[ωB97M-V/SMD//B3LYP-D4] second intermediate in the aqueous cleavage of the B-O bond of B(OH)F-OSi(OH)3 (a cluster model of borosilicate glass) by HF with HCl, 3 further explicit waters, etchant at 1 mol/L, its parts already together, associative path; at this point: adduct: Wiberg bond order (WBO) of the boron–oxygen bond to the leaving group = 0.61, central B atomic charge (IAO) = 1.04 e, leaving-oxygen IAO charge = -0.79 e